Computed values

O vacancy in the near-interface region of amorphous Al2O3 on (001)-oriented bixbyite In2O3, bixbyite In2O3, d = 7.2 Å from interface 2, 4 In neighbours by TASK (remark: one site in one model; shallow levels aren't counted) -> stable charge with the Fermi level at the VBM of bixbyite In2O3 2 e, stable charge with the Fermi level at the CBM of bixbyite In2O3 0.00 e